First-principles data

Formula	System	Method	Remark	Core-level C 1s binding energy (from the vacuum level of the adsorbate-free surface, calibrated to one measured line) [eV]
α-cristobalite SiO2(101) with 4.9 Q³ silanols/nm²	C atom (in C10H10ClHf; bonded to H, 2 C and Hf; one of 10 alike) of the adsorbed product of the step O-H* + HfCp2Cl2 → O-Hf(C5H5)2Cl* + HCl, coverage 0.61 per nm²	r2SCAN ΔSCF on r2SCAN+rVV10 geometries	its lab check passed, but had no case like this; the product may have lower forms	290.57
clean (10-10) surface of AlN	C atom (in CH3; bonded to 3 H, and to Al of the surface) of reacted AlMe3 (split into C2H6Al (on Al and N) and CH3 (on Al)), coverage 1.08 per nm²	r2SCAN ΔSCF on r2SCAN+rVV10 geometries	its lab check passed, but had no case like this; other products may be lower	287.76
clean (-111) face of HfO2 in the monoclinic phase	C atom (bonded to O and 2 C) of intact adsorbed hexafluoroacetylacetone (enol), coverage 0.76 per nm²	PBEsol ΔSCF on r2SCAN+rVV10 geometries	its lab check passed, but had no case like this; at best metastable, as a reacted form is lower	292.17
Cl/Si(100)-(2×1) (1 ML, one Cl per dimer atom)	C atom (in C11H13Hf; bonded to H, 2 C and Hf; one of 10 alike) of reacted HfCp2Me2 (split into C11H13ClHf (with Cl from the slab, with no bond to the surface) and CH3 (on Si)), coverage 0.85 per nm²	HSE06 ΔSCF on r2SCAN+rVV10 geometries	its lab check passed, but had no case like this; other products may be lower	289.83